[HSE06 on HSE06+D3(BJ) geometries] a-HfO2 on monolayer WS2, W atom (bonded to 5 S at 2.37 to 2.40 Å; 2.3 Å from the defect's centre; 3.0 Å into the monolayer WS2 from the other interface) at an S vacancy (charge 0; 1.5 Å into the monolayer WS2 from the interface) in a stack (remark: one small model of the interface): intrinsic-atomic-orbital (IAO) charge of W (ground state) = 0.39 e